MgAl2O4 (Cmcm), Ta substituting for Mg, 1 in 10 by MS0 -> total spin moment per cell 1 Bohr magnetons, largest local spin magnetic moment μ_spin 0.718 Bohr magnetons
tetragonal YGe₂NbO₈ (I4̄m2), gallium at the germanium position (site 1 of 2), 1 out of 8 by r2SCAN -> total spin moment per cell 0.999 Bohr magnetons, largest local spin magnetic moment μ_spin 0.045 Bohr magnetons
rhombohedral Cr₂Ba₃S₆ (R3̄c), antimony at the sulfur position, 1 out of 24 by r2SCAN+rVV10 (remark: not the ground state) -> total spin moment per cell 23 Bohr magnetons, largest local spin magnetic moment μ_spin 2.979 Bohr magnetons
GdFeO3-type VYO₃, barium at the yttrium position, 25% Ba substitution by r2SCAN -> total spin moment per cell 7 Bohr magnetons, largest local spin magnetic moment μ_spin 1.493 Bohr magnetons
CdZn2O3 (Cc), neutral Cd vacancy, 36-atom cell by r2SCAN+rVV10 -> total spin moment per cell 1.919 Bohr magnetons, largest local spin magnetic moment μ_spin 0.267 Bohr magnetons
Cs4RhO4 (I4/m), F substituting for O, 1 in 16 by r2SCAN (remark: not the ground state; doubtful: two programs disagree under PBEsol) -> total spin moment per cell 9 Bohr magnetons
monoclinic CrLiS₂ (C2/m), neutral lithium monovacancy, 32-atom simulation cell by r2SCAN (remark: doubtful) -> total spin moment per cell 0.000 Bohr magnetons, largest local spin magnetic moment μ_spin 2.654 Bohr magnetons
monoclinic RuLi₂Na₂O₄ (C2/m), nickel at the lithium position, 1 out of 6 by optPBE-vdW (remark: not the ground state; doubtful: the moment doesn't fit the electron count, so bands are partly filled on this k-mesh) -> total spin moment per cell 5.877 Bohr magnetons, largest local spin magnetic moment μ_spin 1.240 Bohr magnetons